Q: What does HSE06+SOC give for the GaAs₁₋ₓSbₓ (x = 0.75)/In₀.₁₈₇₅Al₀.₅Ga₀.₃₁₂₅As₀.₃₁₂₅Sb₀.₆₈₇₅ heterojunction on InP(001)?
A: The hole barrier from the first layer into the second is 0.229 eV, the computed first layer's gap is 0.634 eV and the computed second layer's gap is 1.19 eV.

Task: estimate the r²SCAN with HSE06 band edges result for WSi2 on BAs(110) (remark: this method failed a lab check: a barrier's change between two contacts on one III–V crystal; this method failed a lab check: a barrier's change between two nitrides or other such compounds on Si or Ge).
Answer: electron barrier 1.51 eV and hole barrier 0.253 eV

Task: estimate the r²SCAN+rVV10 result for the TiSi₂ (111) [Fddd]/Sr₂TiO₄ (001) interface.
Answer: shortest distance across 1.72 Å and interface dipole 3.02 eV

Q: What does r²SCAN+rVV10 give for the MgPd (110)/CoPt (100) interface?
A: The work of separation is 3.39 J/m², the shortest distance across is 2.58 Å and the contact potential is -0.627 eV.

Q: What does r²SCAN+rVV10 give for the WO₃ (001)/SrMnO₃ (100) interface?
A: The work of separation is 0.631 J/m², the shortest distance across is 1.93 Å and the interface dipole is 0.150 eV.

Q: What does a dielectric-dependent hybrid+SOC give for the KTaO₃/LaₓY₁₋ₓScO₃ (x = 0.5) heterojunction on LaScO₃(001)?
A: The hole barrier from the first layer into the second is 0.0552 eV, the computed first layer's gap is 3.65 eV and the computed second layer's gap is 6.18 eV.

Task: estimate the r²SCAN+rVV10 result for the Mo₃B₂ (100)/Bi (01-12) interface.
Answer: work of separation 2.52 J/m², shortest distance across 2.54 Å and contact potential -0.303 eV

Q: What does r²SCAN+rVV10 give for P63/mmc Co(0001) on Fm-3m TiN(100)?
A: The work of separation is 2.47 J/m², the shortest distance across is 2.03 Å and the contact potential is 2.18 eV.